First-principles data

According to a learned potential (on structures that it relaxed and DFT didn't), orthorhombic perovskite ScLaO3 (ion: O, by: vacancy, directions: 1) has an E_m(V_O) along the lowest-barrier path (MLIP) of 0.76 eV.

According to a learned potential (on structures that it relaxed and DFT didn't), wolframite-type InVO4 (space group P2/c) (ion: O, by: vacancy, directions: 1) has an E_m(V_O) along the lowest-barrier path (MLIP) of 0.77 eV.